First-principles data

We ran DFT (PBE) on Ba$_{2}$Pb$_{2}$ZrNb$_{3}$O$_{12}$ (I4mm, no. 107) and found that its density of states within about 0.4 eV of the Fermi level is 0.284 states/eV per atom.
We ran LAK on WMo$_{3}$S$_{5}$Se$_{3}$ (Pm, no. 6) and found that its mean electron effective mass is 0.70 m_e.
We ran DFT (PBEsol) on the (100) LiBaGaP$_{2}$ surface (I-4m2, no. 119) (thickness t = 7.9 Å) and found that its mean distance to the nearest neighbour is 2.490 Å, its distance between the film's outermost nuclei is 9.576 Å and its shortest distance between two atoms is 2.278 Å.
We ran DFT (PBE) on the (010) tantala surface (Cmmm, no. 65) (thickness t = 6.6 Å) and found that its mean distance to the nearest neighbour is 1.941 Å, its distance between the film's outermost nuclei is 4.548 Å and its shortest distance between two atoms is 1.892 Å.
When Ba$_{3}$SnO$_{5}$ (I4/mcm, no. 140) is calculated with DFT (r2SCAN), the formation energy is -2.5 eV/atom.
When La$_{3}$Pt$_{2}$ (R-3, no. 148) is calculated with DFT (PBEsol), the volume is 27 Å³/atom.
We ran DFT (PBE) on In$_{3}$Al$_{4}$PAs$_{6}$ (Cm, no. 8) and found that its theoretical band gap is 0.8 eV.
When an As atom occupying a Sb lattice site in antimony(V) oxide (C2/c, no. 15) (1/8 substitution) is calculated with DFT (PBE), the substitution energy is 1.2 eV.
We ran DFT (r2SCAN) on Hf$_{2}$WTiC$_{4}$ (C2/m, no. 12) (remark: doubtful: it includes the strain energy of another functional's geometry) and found that its formation energy is -0.8 eV/atom.
We ran DFT (PBEsol) on the (100) CrB-type nickel monoboride surface (thickness t = 8.7 Å) and found that its density of states within about 0.2 eV of the Fermi level is 0.401 states/eV per atom.
When the (11-20) lithium antimonate surface (R-3, no. 148) (thickness t = 5.2 Å) is calculated with r2SCAN+D3(BJ), the ionization energy is 7.3 eV.
When a 2D sheet of HfSSe (C2/m, no. 12) (layer count 3) is calculated with PBE+D3(BJ), the hole mass (harmonic mean over directions) is 0.178 m_e.
We ran PET-OMat-S (machine-learned potential) on the (001) surface of rock-salt SnSb (Fm-3m) (9.3 Å film) and found that its surface energy is 0.2 J/m2.
We ran PBE+D3(BJ) on a 2D sheet of BeSiCTe (R3m, no. 160) (layer count 3) and found that its cleavage energy is 0.7 J/m2.
We ran DFT (PBEsol) on the (110) cadmium(II) oxide surface (Fm-3m, no. 225) (thickness t = 5.0 Å) and found that its surface energy is 1.4 J/m2. In experiments on CdO (Fm-3m), the mean surface energy is 0.5 J/m² (rough surface enthalpy from heat of dissolution of powder, heat of solution calorimetry).
We ran DFT (r2SCAN) on a neutral vacancy on the Se sublattice (next to 3 Ta) in TaTiSe$_{4}$ (P-6m2, no. 187) (24-atom supercell, referenced to the pure elements) (remark: doubtful: it includes the strain energy of another functional's geometry) and found that its formation energy is 2.3 eV.
We ran DFT (PBEsol) on the (0001) A-type scandia surface (thickness t = 22.2 Å) and found that its surface energy is 0.6 J/m2.
When a film, in (10-10) orientation, of titanium (ca. 13 Å thick, outermost titanium exchanged for tantalum) is calculated with DFT (PBE), the work function is 4.6 eV.
We ran r2SCANh on a neutral vacancy on the Al sublattice in Sc$_{3}$AlN$_{4}$ (Cmmm, no. 65) (32-atom host supercell) (remark: doubtful: the moment doesn't fit the electron count, so bands are partly filled on this k-mesh) and found that its theoretical widest gap near the Fermi level is 0.909 eV, its theoretical gap between filled and empty levels is 0.000 eV, its net spin moment of the cell is 0.750 μB and its largest spin moment on one atom is 0.095 μB.
When Mg3ZnCd2S3Se3 (P31m) is calculated with DFT (PBEsol), the mean electronic relative permittivity is 5.595 and the long-wavelength refractive index (mean over directions) is 2.365.
When the (110) trimanganese silicide surface (Fm-3m, no. 225) (thickness t = 5.9 Å) is calculated with DFT (PBEsol) (remark: doubtful), the mean distance to the nearest neighbour is 2.380 Å, the distance between the film's outermost nuclei is 4.110 Å and the shortest distance between two atoms is 2.367 Å.
When a neutral vacancy on the Ga sublattice (site 4 of 4) in InGaAs$_{2}$ (Pm, no. 6) (32-atom supercell, referenced to the pure elements) is calculated with DFT (LDA) (remark: doubtful: it includes the strain energy of another functional's geometry), the formation energy is 3.2 eV.
We ran MACE-MPA-0 (machine-learned potential) on a neutral vacancy on the Ti sublattice (site 1 of 2) in Ti$_{4}$Si$_{3}$Ge (P2/m, no. 10) (32-atom supercell, referenced to the pure elements) (remark: doubtful) and found that its formation energy is 1.3 eV.
We ran RPBE+D3 on an O atom occupying a N lattice site in willemite-II silicon nitride (1/16 substitution) and found that its theoretical widest gap near the Fermi level is 3.655 eV and its theoretical gap between filled and empty levels is 0.000 eV. Experimentally, undoped Si3N4 (amorphous) has a band gap of 5.0 eV (stoichiometric).